Computed values

According to r²SCAN with HSE06 band edges, a S interstitial in α′-gallium(III) sulfide (Cc, monoclinic) has an emission FWHM at 300 K for hole capture in charge state -2 of 0.47 eV.
According to DD-RSH-CAM, antisite Be on the Sn sublattice in Ag₂BeSnSe₄ (I4̄2m, tetragonal) (remark: further charges may be stable) has a transition level ε(-/2-) measured from the VBM of 0.78 eV and a transition level ε(-/2-) measured down from the CBM of 0.12 eV.